DFT results

compound, symmetry, functional, result, experiment
RuZr2Si, "P6_3/mmc, #194", LDA, average DOS within approximately ±0.2 eV of the Fermi level 0.765 states/eV per atom, -
rubidium, "Im-3m, #229", PBE+SOC, average DOS within approximately ±0.2 eV of the Fermi level 0.761 states/eV per atom; Fermi-surface average of vF 8.090 10⁵ m/s; unscreened plasma energy averaged over polarisation directions 4.339 eV; (ρλ)_avg over directions 22.21 10⁻¹⁶ Ω m², "plasma energy 3.65 eV (from optical plasma edge, core polarisation neglected)"